Simulation summary

Ta8SbSe (Pmm2) | r2SCAN meta-GGA | calculated band gap: 0.00 eV